Simulation summary

Fr2MgF4 in I4/mmm, (100) surface, 4.2 Å film
functional: DFT-HSE06
surface energy γ: 0.2 J/m²

orthorhombic BiF3, (100) face, 6.5 Å thick
functional: DFT-r2SCAN
surface energy γ: 0.5 J/m²

TaPd3 in Pmmn, orthorhombic, (100) face, 9.1 Å thick
functional: rMS-RPBEl
remark: doubtful: it includes the strain energy of another functional's geometry
surface energy γ: 1.8 J/m²

Zr8Au in I4/mmm, tetragonal, (100) face, 4.8 Å thick
functional: PET-OMAD-S (machine-learned potential)
surface energy γ: 1.8 J/m²

Ta2AuAl in I4/mmm, tetragonal, (100) face, 5.8 Å thick
functional: r2SCAN+SOC
remark: doubtful: it includes the strain energy of another functional's geometry
surface energy γ: 2.4 J/m²

scheelite-type LiScF4, (001) face, 5.0 Å thick
functional: PET-MAD-S 1.6+D3(BJ) (machine-learned potential)
surface energy γ: 0.7 J/m²

TiWP2 in P-3m1, (10-10) surface, 11.0 Å film
functional: optB86b-vdW
remark: doubtful: it includes the strain energy of another functional's geometry
surface energy γ: 1.9 J/m²

2H delafossite CuAlO2, (10-10) face, 4.9 Å thick
functional: BEEF-vdW
remark: doubtful: it includes the strain energy of another functional's geometry
surface energy γ: 0.9 J/m²